harmonic transition-state theory on RPBE//rev-vdW-DF2 run on the reaction Si(CH3)2(N(C(CH3)(NCH3))(CH3))* → Me-amd* + Si(CH3)2* on Ru(0001), Me-amd: N,N'-dimethylacetamidinate finished: log10(k_1/s⁻¹), forward step, T = 200 °C = 12.0, log10(k_1/s⁻¹), forward step, T = 300 °C = 12.4, log10(k_1/s⁻¹), forward step, T = 400 °C = 12.6, log10(k_rev/s⁻¹) at 300 °C, per site at unit coverages = 5.3
ωB97M-V//ωB97X-D3(BJ) run on gas-phase dissociation SiH2(SMe)⁺ → SiH(SMe) + H⁺ (remark: not checked against measurements) finished: dissociation energy at 0 K = 8.71 eV
ωB97M-V//ωB97X-D3(BJ) run on process YI2(OH)(g) + e⁻ → YI(OH)(g) + I⁺(g) + 2e⁻ (remark: not checked against measurements; includes a large, rough spin-orbit shift) finished: thermochemical reaction threshold ΔE(0 K) = 14.21 eV
ωB97X-D3(BJ) run on gaseous NbI⁺, quartet, cation of: niobium monoiodide finished: zero point energy (ZPE) = 0.018 eV, harmonic frequency ω_e = 292 cm^-1
r2SCAN meta-GGA run on InGaZnO4 (amorphous), O atom (bonded to 1 Ga and 2 Zn; 3.17 Å from the defect) at an O vacancy holding one H (charge -1; as H on metal; the missing O was bonded to 1 In, 1 Ga and 1 Zn; nearest metals In at 1.6 Å, Ga at 1.7 Å, Zn at 2.5 Å, Zn at 2.7 Å and Ga at 3.7 Å) (remark: such values missed their lab check; a learned potential made the glass; metals trap two of the electrons, and in HSE06 such forms are almost never as stable as charge +1) finished: ¹⁷O quadrupole coupling constant (C_Q) = 4.19 MHz, electric field gradient asymmetry parameter = 0.81
HSE06//r2SCAN+rVV10 run on rearranged bare monoclinic HfO2(001) after adsorption of 8.5 HF/nm², removal of one surface atom as HfF4(g), 1.05 nm² cell (remark: not checked against measurements; a rebuilt layer, which a real surface needn't reach; an upper bound) finished: E_removal (easiest site found, any ligands from the surface) = 3.82 eV
ωB97X-D3(BJ) run on intermediate species in the vapor-phase ligand exchange of TaBr5 with BH3 producing TaHBr4 and BH2Br, singlet, with both the old and the new bonds finished: B–Br distance (bond formed in the reaction) = 2.10 angstrom, B–Br Mayer BO (bond made in the reaction) = 0.75
ωB97M-V//ωB97X-D3(BJ) run on gas-phase dissociative electron attachment e⁻ + SiMe2(OSiMe3)2 → (CH3)2SiOSi(CH3)2OSi(CH3)3 + CH3⁻, parent molecule: octamethyltrisiloxane (remark: not checked against measurements) finished: thermochemical reaction threshold ΔE(0 K) = 4.05 eV
r2SCAN on HSE06 geometries run on diamond cubic Si in Fd-3m, Sn on Si's site next to interstitial Fe, charge +1, spin 3/2, about C2v symmetry finished: total spin-up minus spin-down population of the Fe atoms = 2.57 electrons, total spin-up minus spin-down population of the Si atoms = 0.37 electrons, total spin-up minus spin-down population of the Sn atoms = 0.06 electrons
r2SCAN+rVV10 run on Sb ad-cluster of 4 atoms on Cu(111), lowest flat-lying form finished: shortest Sb-Sb distance in the cluster = 2.94 angstrom, shortest interatomic distance to Cu in the surface = 2.57 angstrom, net atomic charge summed over the cluster, Bader method = 0.25 e, net Hirshfeld spin moment of the cluster = 0.0 μ_B, cluster adhesion energy referenced to the unrelaxed gas-phase cluster in its supported shape (positive means bound) = 7.70 eV
r2SCAN meta-GGA run on HZO (HfZrO4) in Pc, Ga interstitial, an ordered alloy, in the lowest form on its migration path (remark: a rival form or path lies close; not checked against measurements) finished: Ω_rel for q = +1 with E_F at the valence-band maximum = 13.3 Å³, relaxation volume for q = +1, E_F at the CBM = 15.4 Å³
GGA-PBEsol run on wurtzite ZnO alloyed with Ca at 8.33% of the cation sites, (0001) film at +1% biaxial strain, one quasi-random Zn44Ca4O48 cell (remark: not checked against measurements) finished: lattice constant a = 3.305 angstrom, c-axis length = 5.168 angstrom
optB88-vdW//r2SCAN+rVV10 run on a-Si3N4 surface bearing 4.3 NH2 groups and 4.3 NH groups per nm², bis(cyclopentadienyl)dimethylhafnium adsorbed on a full inhibitor layer of acetylacetone (enol) (bound by Hacac + NH2* → C5H7O2* + NH3; 3.4 per nm²), 1.16 nm² cell (remark: not checked against measurements; one patch of a glass that a learned potential made; the slab has a lower form) finished: molecular adsorption energy (negative if bound) = -0.92 eV
ωB97M-V/SMD//B3LYP-D4 run on Si-Ge bond breaking by F⁻(aq) in SiGe modeled as a SiF3-GeH3 cluster, 3 further explicit waters, etchant at 1 mol/L, associative path (remark: this method missed its lab check) finished: Gibbs free energy of association of the separated reactants into the reactant complex at 25 °C = 37.9 kJ/mol, Gibbs free energy at 25 °C of adduct intermediate Int1 referenced to the infinitely separated reactants = -22.6 kJ/mol, Gibbs energy at 25 °C of the second transition state, where the silicon–oxygen bond forms, referenced to infinitely separated reactants = -3.8 kJ/mol, Gibbs free energy change from the separated reactants to the second intermediate, an adduct, at 25 °C = -13.5 kJ/mol, Gibbs energy ΔG of the Si–Ge bond-breaking transition state TS3 at 25 °C referenced to infinitely separated reactants = 28.7 kJ/mol, relative Gibbs energy of IM3 at 25 °C (bond broken, new group bound to the center, separated reactants = 0) = 6.6 kJ/mol
PBE0-D3(BJ)/SMD//B3LYP-D4 run on Si–C bond cleavage in the low-k organosilicate cluster model SiF3–CH3 by F⁻ with NH4⁺ in aqueous solution, 3 further explicit waters, etchant at 1 mol/L, its parts already together, associative path (remark: this method missed its lab check) finished: Gibbs free energy of association of the separated reactants into the reactant complex at 25 °C = 24.6 kJ/mol, Gibbs free energy of the first transition state (Si-F bond formation) relative to the separated reactants at 25 °C = 30.7 kJ/mol, Gibbs free energy at 25 °C of adduct intermediate Int1 referenced to the infinitely separated reactants = 0.7 kJ/mol, Gibbs energy at 25 °C of the second transition state, where the silicon–oxygen bond forms, referenced to infinitely separated reactants = 37.3 kJ/mol, Gibbs free energy change from the separated reactants to the second intermediate, an adduct, at 25 °C = 37.7 kJ/mol, Gibbs energy of the third transition state relative to the separated reactants (Si-C breaks and H transfer, 25 °C) = 125.6 kJ/mol
HSE06 on r2SCAN+rVV10 geometries run on monoclinic (P21/c) ZrO2 with In on 3.12% of the cation sites and Nb on 3.12% of the cation sites, stress-free, one quasi-random Zr30InNbO64 cell (remark: not checked against measurements) finished: shift of the highest occupied level from its position in the polar Pca2_1 phase, using anion alignment = 0.00 eV, conduction-band-minimum shift from the polar Pca21 phase's value, anion-aligned = -0.07 eV
ωB97M-V//ωB97X-D3(BJ) run on gaseous PBr2, name: phosphorus dibromide finished: P 3p character of the vertically ionized orbital = 68 %, Br 4p character of the vertically ionized orbital = 30 %, hole-orbital RMS radius (vertical ionisation) = 1.8 angstrom
LAK on r2SCAN geometries run on Nb-doped SnO2 (P42/mnm, 2.08% of Sn sites substituted, 5.7×10²⁰ cm⁻³), periodic array of neutral dopants, at the undoped r2SCAN lattice, no spin-orbit coupling (remark: not checked against measurements; dopant states pin the Fermi level, so the carrier count is an estimate) finished: E_F − E_C (rigid-band approximation, undoped host at the same electron concentration) = 0.727 eV, density of states at the Fermi energy for a rigid-band model of the pristine host with equal electron density = 1e+21 per eV per cm³
ωB97M-V//ωB97X-D3(BJ) run on gas-phase dissociation Hacac⁻ → CH3C(O)CHC(CH2)OH⁻ + H, parent molecule: acetylacetone (enol) (remark: not checked against measurements; more diffuse functions might bind the anion more; the ion is at best metastable; a dipole-bound anion wouldn't show in this basis) finished: dissociation energy at 0 K = 1.64 eV
RPBE//rev-vdW-DF2 run on additional O adatom on Mo(110) already carrying 8.0 O atoms/nm², 1.12 nm² cell (remark: the same calculation in rev-vdW-DF2 missed its lab check on clean surfaces) finished: formation energy (reference species: H2O(g), H2(g)) = -0.86 eV, change in adsorption energy relative to the clean surface (positive = weaker binding) = 0.55 eV
HSE06 on r2SCAN geometries run on amorphous In-Ga-Zn-O (In:Ga:Zn = 1:2:1), O atom (bonded to 2 In and 2 Ga; 2.62 Å from the defect) at interstitial H (charge -1; as H on metal; nearest metals Zn at 1.6 Å, In at 1.9 Å, Ga at 2.8 Å, In at 2.9 Å and In at 2.9 Å) (remark: such values missed their lab check; a learned potential made the glass; usually not the lowest form at this charge; the sign means little, as η is near 1) finished: ¹⁷O quadrupole coupling constant (C_Q) = -2.83 MHz
r2SCAN-D4//ωB97X-D3(BJ) run on electron-induced heterolytic cleavage S(O)H → SH⁺ + O⁻ in the gas phase (remark: not checked against measurements) finished: thermochemical reaction threshold ΔE(0 K) = 13.26 eV
ωB97X-D3(BJ) run on gaseous TiCpBr2⁻, triplet, anion of: dibromo(cyclopentadienyl)titanium finished: shortest Ti–C bond length (central atom to ligand) = 2.338 angstrom, maximum Ti–C distance (central atom to ligand) = 2.397 angstrom, r(Ti-Br) (center to ligand) = 2.535 angstrom, Br–Ti–Br valence angle = 110 °, angle at Ti between Br and the center of the Cp ring = 125 °
HSE06 hybrid DFT run on α-alumina, N on the O site next to C on the O site, charge 0, spin 1/2, about C1 symmetry, nucleus: O with 3 Al at 1.79 to 1.86 Å, 2.56 Å from the atom with the most spin finished: site-projected net spin of p character (PAW sphere) = 0.031 electrons